First-principles data

N_O with added H near the a-SiO<sub>2</sub>/a-InGaZnO<sub>4</sub> interface, 1.1 Å into the amorphous InGaZnO4 from interface 2 | TASK (remark: one site in one model; the glass itself may hold the carrier; the passivant doesn't stay bonded at the defect; includes a wider rearrangement of the stack; an unsure charge correction; the same calculation in HSE06 missed its lab check) | thermodynamic charge-state transition energy (+6/0) measured from the valence band top of amorphous InGaZnO<sub>4</sub>: 0.38 eV
N_O point defect close to the interface of amorphous Al<sub>2</sub>O<sub>3</sub> on amorphous InGaZnO<sub>4</sub>, 2.7 Å into the amorphous InGaZnO4 from interface 2 | HISS (remark: one site in one model; a metastable level in HSE06; the glass itself may hold the carrier; the defect moves or rebonds away from this site; a nearby site is lower; a lower state of another sort isn't counted; includes a wider rearrangement of the stack; an unsure charge correction; the same calculation in HSE06 missed its lab check) | thermodynamic charge-state transition energy (+4/+3) measured from the valence band top of amorphous InGaZnO<sub>4</sub>: 3.50 eV